Computed values

Within r2SCAN, a film of ZrMo₂ on ZnS(001) is found to have an interface energy E_int of 0.07 J m-2.

Within r2SCAN+rVV10, W₂C(010) (Pbcn) deposited on Mn₃Ga(112) (I4/mmm) is found to have a work per unit area to separate the interface into two free surfaces of 4.24 J m-2, a shortest nearest-neighbour distance across the interface of 2.13 angstrom and a ΔΦ (W₂C relative to Mn₃Ga) of -0.16 eV.

Within r2SCAN+rVV10 with HSE06 band edges, TaNi₂(001) (I4/mmm) deposited on SiO₂(001) (I-42d) (remark: this method failed a lab check: a barrier's change between two metals on one substrate) is found to have a Schottky barrier Φ_n of 3.42 eV and a Schottky barrier Φ_p of 4.41 eV.

Within r2SCAN+rVV10 with HSE06 band edges, PtCoO₂(0001) (R-3m) deposited on Sc₂S₃(001) (Fddd) (remark: this method failed a lab check: a barrier's change between two metals on one substrate) is found to have a Schottky barrier Φ_n of 0.30 eV and a Schottky barrier Φ_p of 1.63 eV.

Pd(110) (Fm-3m) deposited on AlP(110) (F-43m) was studied in r2SCAN+rVV10 with HSE06 band edges (remark: this method failed a lab check: a barrier's change between two metals on one substrate), where its Schottky barrier Φ_n equals 1.06 eV and its Schottky barrier Φ_p equals 1.20 eV.

the baddeleyite-structured ZrO₂(111)/Pd(111) interface was studied in r2SCAN+rVV10, where its interlayer distance at the interface equals 1.75 angstrom.

W(110) (Pm-3n) deposited on Ca₂GeO₄(100) (Pnma) was studied in r2SCAN+rVV10, where its shortest nearest-neighbour distance across the interface equals 1.87 angstrom and its interfacial dipole energy equals 3.00 eV.

Within r2SCAN+rVV10, Pm-3m MgAu(111) on P63/mmc BN(0001) (remark: this method failed a lab check: work of separation) is found to have a work per unit area to separate the interface into two free surfaces of 0.42 J m-2.

the NbSe₂/1L SnS₂ junction was studied in r2SCAN+rVV10, where its work per unit area to rigidly separate the interface equals 0.237 J m-2, its equilibrium interlayer distance d_eq equals 3.391 angstrom, its WF of the contact equals 5.793 eV and its vacuum level shift on adding the 2D layer equals -0.091 eV.

R-3m GeSb2Te4(0001) on P42/nmc HgI2(001) was studied in r2SCAN+rVV10, where its work per unit area to separate the interface into two free surfaces equals 0.19 J m-2, its shortest nearest-neighbour distance across the interface equals 3.82 angstrom and its interfacial dipole energy equals -0.03 eV.

PtSe2 on SnS2 was studied in r2SCAN+rVV10 with HSE06 band edges (remark: this method failed a lab check: barrier for holes), where its VBO (SnS₂ − PtSe₂) equals -1.532 eV.

Y₀.₈B₀.₂O₁.₀₉N₀.₂₇ on GaN was studied in r2SCAN with hybrid band edges (remark: a learned potential made the glass; this method failed a lab check: barrier for electrons), where its CBO (Y₀.₈B₀.₂O₁.₀₉N₀.₂₇ − GaN) equals 1.282 eV.